Calculated properties

ZrAlB4 (Pmmm), +2% biaxial strain in the (001) plane | DFT (PBEsol) | electronic DOS in a window of about ±0.2 eV centered on the Fermi energy: 0.176 states/eV per atom | energy difference ΔE with respect to the unstrained lattice: 10.88 meV/atom | ⟨σ_∥⟩ (tension positive): 9.238 GPa
Sr₂ScNbO₆ (Pmm2) | DFT (PBEsol) | a: 4.025 Å | cell length b: 8.079 Å | lattice parameter c: 4.071 Å | volumetric mass density: 5.133 g/cm^3 | average distance from each atom to its closest neighbor: 2.097 Å
LiPtO₆Cl (P312) | RPBE | directionally averaged hole effective mass (harmonic mean): 1.414 mₑ
Na₃PAs₂I₂ (Fmm2) | PBE+D4 | directionally averaged hole effective mass (harmonic mean): 0.844 mₑ
Ga2Al4N3Sb3 (P3m1), at 1.5 GPa | r2SCAN+rVV10 | a: 3.108 Å | lattice parameter c: 24.61 Å | volumetric mass density: 5.282 g/cm^3 | average distance from each atom to its closest neighbor: 2.197 Å | shortest bond length from N to its first coordination sphere: 1.864 Å | longest N bond length in the first coordination shell: 2.076 Å
NbWTe₄, freestanding sheet | rev-vdW-DF2 | electronic DOS in a window of about ±0.2 eV centered on the Fermi energy: 0.666 states/eV per atom
CuGaSe₂ (I4̄2d), constrained to the CuInSe₂ lattice | DFT (PBEsol) | average distance from each atom to its closest neighbor: 2.491 Å | average of the 4 shortest interatomic distances from the Ga site: 2.524 Å
Mg₂GeSiN₄ (P2₁) | PW91 | calculated smallest direct gap: 3.683 eV
GaAlO₃ (R3c), (0001) in-plane biaxial strain of -0.5% | PET-MAD-S 1.6 (machine-learned potential) | V/N: 9.0 Å^3/atom
Ge₂Sb₂SeTe₄ (Cm), +1.6% equibiaxial strain in (001), other strain components zero | MACE-MPA-0 (machine-learned potential) | energy difference ΔE with respect to the unstrained lattice: 3.448 meV/atom | ⟨σ_∥⟩ (tension positive): 1.047 GPa
SnPtS2Se2 (P3m1), +1.2% uniaxial strain along [1-100] | HSE06@PBE | calculated energy band gap: 0.97 eV
AgLiTa₂O₆ (Cmmm), 12 GPa | DFT (PBE) | V/N: 11.3 Å^3/atom
HfWO₄ (P4/mmm) | DFT (PBE) | electronic DOS in a window of about ±0.2 eV centered on the Fermi energy: 0.776 states/eV per atom
Ge₃SiO₈ (P2/m), (100) in-plane biaxial strain of +1% | DFT (PBE) | V/N: 9.4 Å^3/atom
Sc₄AlN₅ (R3̄m), under +1.2% shear between [112̄0] and [11̄00] | DFT (PBE) | average distance from each atom to its closest neighbor: 2.200 Å | shortest bond length from N to its first coordination sphere: 2.121 Å | longest N bond length in the first coordination shell: 2.247 Å
rock-salt LiCl (Fm3̄m), (111) in-plane biaxial strain of +1% | DFT-LDA | ε_s: 10.9 [experiment: unstrained LiCl (NaCl type, Fm-3m): static permittivity = 11.05]